DFT results

When CeThN3H (P3m1) is calculated with DFT-r2SCAN, the enthalpy of formation is -1.41 eV per atom.